Calculated properties

r2SCAN + a Boltzmann size-effect model gives monoclinic Al8Mo3 (C2/m) (single-crystalline, (100) top surface, I ∥ [010], specularity parameter p = 0 at all surfaces) (remark: not checked against measurements; its bulk resistivity comes from a calculation that missed its lab check; it has a gap in HSE06, so may be no metal) an electrical resistivity as a 5 nm thin film at 295 K of 1390 uOhm cm, an electrical resistivity as a 10 nm thin film at 295 K of 962 uOhm cm and an electrical resistivity as a 20 nm thin film at 295 K of 702 uOhm cm. optB88-vdW//rev-vdW-DF2 predicts that Ir(acac)(CO)2 adsorbed on Ir(111) precovered with 11.2 Al per nm² (1.61 nm² cell, acac: acetylacetonate) (remark: the same calculation in rev-vdW-DF2 missed its lab check on clean surfaces; the surface itself rearranges; a bond is so stretched that an adsorbate may be little more than its pieces; the layer rearranges into a higher form than its reference, and a lower one may exist; it may split as it lands; the search may have missed a lower arrangement of the layer) has an E_ads (negative if bound) of -4.11 eV.